Crystal  Space group  Case  Functional  Remark  Result
monolayer AlInSe2Te in the α-In2Se3 structure (bottom to top: Se-Al-Te-In-Se)  -  relaxed from a polar start, fourfold metal below and sixfold above  DFT-PBEsol  not checked against measurements; the polar form is unstable; another form is lower than the polar one  lattice constant 3.978 Å
HfZrO4  Pc  Si on Hf's site next to W on Hf's site, polar orthorhombic phase, Hf and Zr in alternate (001) planes, charge +1, spin 1/2, about C1 symmetry  r2SCAN on HSE06 geometries  -  net spin on all the Hf atoms 0.01 electrons; net spin on all the O atoms 0.21 electrons; net spin on all the Si atoms 0.00 electrons; net spin on all the W atoms 0.73 electrons; net spin on all the Zr atoms 0.05 electrons
zinc-blende SiGe  -  B at the Ge position next to interstitial F, an ordered alloy, charge -1, spin 1/2, about Cs symmetry, nucleus: Ge with 4 Si at 2.40 to 2.41 Å, 3.25 Å from the atom with the most spin  DFT-HSE06  this charge is never the stable one; probably depends on the cell's size; the isotropic part lacks core polarization  principal ⁷³Ge hyperfine value (smallest in size) -21.6 MHz; principal ⁷³Ge hyperfine value (middle in size) -23.0 MHz; principal ⁷³Ge hyperfine value (largest in size) -23.3 MHz
amorphous In-Ga-Zn oxide (In:Ga:Zn = 1:2:1)  -  O atom (of a hydroxyl; neighbours Zn at 1.95 Å (which has 4 O), Zn at 1.95 Å (4 O), In at 2.64 Å (4 O); H at 0.979 Å; 0.98 Å from the defect) at interstitial H (charge -1; as a hydroxyl; nearest metals Zn at 2.3 Å, Zn at 2.4 Å, Ga at 2.6 Å, Zn at 2.8 Å and Ga at 3.1 Å)  HSE06 ΔSCF on r2SCAN geometries  a learned potential made the glass; metals trap two of the electrons, and in HSE06 such forms are almost never as stable as charge +1; without the cell's charged background, about 0.2 eV higher per unit of positive charge  core-level O 1s binding-energy shift (relative to its element's mean in the defect-free film) 0.46 eV
amorphous In-Ga-Zn-O (In:Ga:Zn = 5:1:3)  -  O atom (bonded to 3 In and 1 Zn; 3.84 Å from the defect) at an O vacancy (charge +2; the missing O was bonded to 2 In and 2 Zn; nearest metals In at 2.1 Å, Zn at 2.2 Å, In at 2.6 Å, Zn at 2.8 Å and In at 3.4 Å)  DFT-r2SCAN  not checked against measurements; a learned potential made the glass; without the cell's charged background, about 0.2 eV higher per unit of positive charge; with the core hole its sign may differ  initial-state O 1s binding-energy shift (relative to its element's mean in the defect-free film) -0.10 eV; initial-state O 1s binding-energy shift (relative to the same atom without the defect) -0.19 eV
MFM capacitor at V = 0 (film: Pca21 Hf0.5Zr0.5O2 (001), both electrodes: TiN (111) with Ti termination)  -  8 cation planes thick, ordered alloy, rock-salt TiN strained to fit the film, abrupt single-domain model, polarization counted from cubic fluorite, with Hf in place of all the outermost cations at its top interface, polarized away from the top interface, at the interface that the polarization points toward  r2SCAN+rVV10  not checked against measurements; the film became distorted at an interface; the film reconstructed here  areal density of contacts from the film's Zr to the electrode's Ti 13.9 per nm²; shortest length of contacts from the film's Zr to the electrode's Ti 2.88 Å; mean length of contacts from the film's Zr to the electrode's Ti 3.36 Å
wurtzite AlN  -  C at the N position next to Ge at the Al position, charge +1, spin 1/2, about Cs symmetry, nucleus: Ge with 3 N at 1.88 to 1.89 Å and 1 C at 1.89 Å, part of the defect, 1.89 Å from the atom with the most spin  DFT-HSE06  the isotropic part lacks core polarization  isotropic ⁷³Ge hyperfine coupling a 16.4 MHz; axial ⁷³Ge hyperfine coupling b (A∥ = a + 2b) 0.35 MHz
a-Ga-Zn-O (cation ratio Ga:Zn = 2:1)  -  Ga atom (bonded to 4 O; 3.74 Å from the defect) at an O vacancy with one H 4.1 Å away (charge -1; as H on metal; the missing O was bonded to 2 Ga and 1 Zn; the metals nearest to the vacant site are Zn at 1.3 Å, Ga at 1.4 Å, Ga at 2.5 Å, Ga at 3.3 Å and Ga at 3.7 Å)  DFT-r2SCAN  such values missed their lab check; a learned potential made the glass; metals trap two of the electrons; includes a lasting rearrangement of the glass  quadrupole coupling C_Q of ⁷¹Ga 16.1 MHz; field-gradient asymmetry η 0.70
one Mo atom on suspended single-layer 1H-MoS2 with two adjacent S2 double vacancies, each an empty column  -  -  HSE06+rVV10 on r2SCAN+rVV10 geometries  not checked against measurements; a trap on the path costs more to leave; leaving the opening costs more  barrier to pass through the sheet from where it lands 1.31 eV
Zn-O bond breaking in Zn(OH)(H2O)2-OIn(OH)2(H2O) by aqueous oxalic acid, (COOH)2, as a cluster model of an oxide of In, Ga, Zn or Sn (IGZO, ITO and the like)  -  3 further explicit waters, etchant at 1 mol/L, a path on which the metal first binds the new group  r2SCAN-D4/SMD//B3LYP-D4  this method missed its lab check; the metal has fewer neighbors than in many solids, so may react far more easily than its film; the metal may hold too few waters; ωB97M-V's barriers on metals are below measured ones; forms with a further bridge, which can be much lower, were left out  Gibbs energy barrier at 25 °C (largest rise from the reactants or any minimum reached first) 30.4 kJ/mol; log10 of the Eyring rate per bond in s⁻¹ (25 °C, 1 mol/L of etchant) 7.5
Ge-O bond cleavage of Ge(OH)3-OH by aqueous OH⁻  -  3 further explicit waters, etchant at 1 mol/L, associative path  ωB97M-V/C-PCM//B3LYP-D4  this method missed its lab check  Gibbs energy of the reactant complex relative to the separated reactants (25 °C) -12.1 kJ/mol; Gibbs energy of the first transition state relative to the separated reactants (Ge-O forms and H transfer, 25 °C) 12.6 kJ/mol; Gibbs energy of the intermediate relative to the separated reactants (adduct, 25 °C) -22.1 kJ/mol; Gibbs energy of the second transition state relative to the separated reactants (Ge-O breaks and 2 H transfers, 25 °C) 15.3 kJ/mol; Gibbs energy of the product complex relative to the separated reactants (25 °C) -11.8 kJ/mol
hexagonal titanium silicide (Ti5Si3)  P6_3/mcm, hexagonal  C trapped at a vacancy of Ti, the lowest of the inequivalent Ti sites, C next to 5 Ti  r2SCAN+rVV10 on rescaled r2SCAN geometries  not checked against measurements; includes the vacancy's move to another kind of site; a site further from the vacancy may bind it more  binding energy of interstitial C to the vacancy (positive if they attract, without zero-point energy) -1.55 eV; binding energy of interstitial C to the vacancy (positive if they attract, with zero-point energy from r2SCAN) -1.54 eV
a-In-Ga-O (cation ratio In:Ga = 1:2)  -  O atom (bonded to 1 In and 2 Ga; 3.82 Å from the defect) at interstitial H (charge +1; as a hydroxyl; nearest metals Ga at 2.5 Å, Ga at 2.6 Å, Ga at 2.8 Å, Ga at 2.9 Å and In at 3.1 Å)  LAK on r2SCAN geometries  such values missed their lab check; a learned potential made the glass; includes a lasting rearrangement of the glass  quadrupole coupling C_Q of ¹⁷O 5.73 MHz
ZrO2, tetragonal, S.G. P42/nmc, cation sites 3.12% Si and 3.12% Ti  -  stress-free, one quasi-random Zr30SiTiO64 cell  r2SCAN+rVV10  -  effective coordination number of O 3.1; mean bond length of O 2.103 Å
reaction MoH2Cp2* → MoH2(cyclo[CCHCHCHCH])(Cp)* + H* on Mo(110) precovered with 11.4 O per nm²  -  1.75 nm² cell  optB88-vdW//rev-vdW-DF2  the same calculation in rev-vdW-DF2 missed its lab check on clean surfaces' barriers; the layer has a lower arrangement that the search missed; the barrier may be far too high, as the path may not begin at the reactant's lowest pose  energy of the transition state relative to the gas-phase reactant -1.18 eV
a single B adatom on monolayer 1T-ZrS2  -  -  HSE06+D3(BJ)//r2SCAN+rVV10  not checked against measurements; the program warned about an electronic state; may depend on the cell and k-mesh  adsorption energy from the free atom (negative if bound) -3.545 eV
diamond cubic Si  Fd-3m, cubic  substitutional In impurity next to interstitial Ni, charge 0, spin 1/2, about Cs symmetry, nucleus: Si with 4 Si at 2.34 to 2.36 Å, 4.51 Å from the atom with the most spin, mean of 2 alike  DFT-HSE06  rough, as it's sensitive to the k-mesh; the isotropic part lacks core polarization  principal ²⁹Si hyperfine value (smallest in size) -4.37 MHz; principal ²⁹Si hyperfine value (middle in size) -5.16 MHz; principal ²⁹Si hyperfine value (largest in size) -10.2 MHz
a-In-Ga-O (cation ratio In:Ga = 2:1)  -  In atom (bonded to 6 O; 2.91 Å from the defect) at interstitial H (charge +1; as a hydroxyl; nearest metals Ga at 2.4 Å, In at 2.6 Å, Ga at 2.9 Å, In at 2.9 Å and In at 3.1 Å)  DFT-r2SCAN  not checked against measurements; a learned potential made the glass; without the cell's charged background, about 0.2 eV higher per unit of positive charge; with the core hole its sign may differ  initial-state In 1s binding-energy shift (relative to its element's mean in the defect-free film) -0.04 eV; initial-state In 1s binding-energy shift (relative to the same atom without the defect) 0.11 eV
the reaction AlH(acac)* → AlH* + acac* on Al/Cu-terminated η2-CuAl(001) (axes b < c < a)  -  acac: acetylacetonate  r2SCAN+rVV10//rev-vdW-DF2  the same calculation in rev-vdW-DF2 missed its lab check; a much lower path may exist; DFT didn't follow the whole path  activation barrier from the adsorbed reactant 1.77 eV
uncovered (111) face of nickel  -  band of the symmetric Mo-O stretch of O bonded to Mo and Ni (one mode per cell) at the reacting site after the step MoO2Cl2 → MoO2Cl* + Cl*, 0.8 nm² cell  DFT-PBEsol  not checked against measurements; the product may have lower forms  infrared intensity (per cell, field normal to the surface) 0.9 km/mol
H-covered Si(001)-2×1, strained by +1.5% in its plane  -  neutral S atom on Si's site, 2.44 nm² cell  rev-vdW-DF2//r2SCAN+rVV10  r2SCAN+rVV10 missed its lab check; may include the trapping of the dopant's carrier  segregation energy from the ninth atomic layer to the fourth atomic layer (between the dimer rows) (negative if favourable) 0.09 eV; segregation energy from the ninth atomic layer to the fourth atomic layer (under a dimer row) (negative if favourable) 0.03 eV; segregation energy from the ninth atomic layer to the sixth atomic layer (negative if favourable) -0.01 eV; segregation energy from the ninth atomic layer to the top atomic layer, with that site's H gone to the gas as ½ H2 (negative if favourable) -1.09 eV
a-In-Ga-O (cation ratio In:Ga = 3:1)  -  In atom (bonded to 5 O; to 6 O without the defect; 2.40 Å from the defect) at an O vacancy (charge +2; the missing O was bonded to 4 In; nearest metals In at 2.1 Å, In at 2.2 Å, In at 2.4 Å, In at 2.6 Å and In at 3.5 Å)  DFT-r2SCAN  not checked against measurements; a learned potential made the glass; the structure isn't a minimum in HSE06; without the cell's charged background, about 0.2 eV higher per unit of positive charge; with the core hole its sign may differ  initial-state In 1s binding-energy shift (relative to its element's mean in the defect-free film) -0.09 eV; initial-state In 1s binding-energy shift (relative to the same atom without the defect) -0.03 eV
the reaction CH3N* → CH2N* + H* on Ni/Si-terminated NiSi(010) (axes b < a < c)  -  -  optB88-vdW//rev-vdW-DF2  the same calculation in rev-vdW-DF2 missed its lab check; the barrier may be too low, as DFT didn't follow the whole path  activation barrier from the adsorbed reactant 1.31 eV
single Cl adatom on the Zr(0001) surface  -  -  transition-state theory on r2SCAN+rVV10 with PBEsol's prefactor  this method missed its lab check on barriers; the slab's magnetism may be an artefact  rate per path of hopping in the easiest direction (25 °C) 1.4e+08 s⁻¹; rate per path of hopping in the easiest direction (100 °C) 1e+09 s⁻¹; rate per path of hopping in the easiest direction (250 °C) 1e+10 s⁻¹; rate per path of hopping in the easiest direction (400 °C) 3.5e+10 s⁻¹
GaN:Mg,Sn (12.5 and 12.5 cat%, respectively), layered hexagonal structure with the layers fixed flat  -  stress-free, one quasi-random Ga36Mg6Sn6N48 cell  HSE06 on r2SCAN+rVV10 geometries  not checked against measurements  energy relative to the wurtzite phase 372.8 meV per formula unit
layered hexagonal (held flat) GaN with Lu on 33.3% of the cation sites  -  clamped to the wurtzite phase's (0001) plane at 0% biaxial strain, one quasi-random Ga32Lu16N48 cell  r2SCAN+rVV10  -  volume per cation site 24.47 Å³; c/a ratio 1.493; mean in-plane stress (positive if tensile) -16.8 GPa
gas-phase reaction Mo(CO)5(CNMe) → Mo(CO)4(CNMe) + CO  -  CNMe: methyl isocyanide  a collision-limit estimate on ωB97M(2)//PBE0-D3(BJ)  not checked against measurements  log10 of an upper bound on the high-pressure rate constant in s⁻¹ (200 °C) 0.2; log10 of an upper bound on the high-pressure rate constant in s⁻¹ (300 °C) 3.4; log10 of an upper bound on the high-pressure rate constant in s⁻¹ (400 °C) 5.6
monoclinic HfO2  -  W at the Hf position next to an O monovacancy, charge +1, spin 1/2, on the O site with 4 Hf at a mean 2.20 Å, about C1 symmetry, nucleus: Hf with 7 O at 2.03 to 2.25 Å, 3.34 Å from the atom with the most spin  DFT-HSE06  hardly checked against measurements for such a metal; the isotropic part lacks core polarization  principal ¹⁷⁷Hf hyperfine value (smallest in size) 10.8 MHz; principal ¹⁷⁷Hf hyperfine value (middle in size) 11.3 MHz; principal ¹⁷⁷Hf hyperfine value (largest in size) 12.5 MHz
the aqueous cleavage of the Si-O bond of Si(OH)3-OH by F⁻  -  1 further explicit water, etchant at 1 mol/L, associative path  ωB97M-V/SMD//B3LYP-D4  this method missed its lab check; the change with temperature is unreliable; with so few waters the barrier may be far off  Gibbs energy barrier at 80 °C (largest rise from the reactants or any minimum reached first) 57.8 kJ/mol; log10 of the Eyring rate per bond in s⁻¹ (80 °C, 1 mol/L of etchant) 4.3
amorphous In-Ga-Zn-O (In:Ga:Zn = 3:1:1)  -  O atom (bonded to 3 In and 1 Ga at 1.86 to 2.54 Å), defect-free, quenched sample 8  r2SCAN with semicore states  such values missed their lab check; a learned potential made the glass  quadrupole coupling C_Q of ¹⁷O 3.78 MHz
N diffusion into the Ru(10-11) surface  -  1.5 N atoms/nm², from its most stable site up to 2.15 Å deep to that 2.15 to 4.3 Å deep  BEEF-vdW on rescaled rev-vdW-DF2 geometries  the same calculation in rev-vdW-DF2 missed its lab check  overall barrier (without zero-point energy) 1.74 eV
SiGe (F-43m) with Mg on 6.25% of the Si sites (1.5×10²¹ cm⁻³)  -  ordered alloy, periodic array of neutral dopants, at the undoped r2SCAN lattice, no spin-orbit coupling  TASK on r2SCAN geometries  the same calculation in HSE06 missed its lab check  calculated change in the band gap on doping (between the host-like band edges) -0.270 eV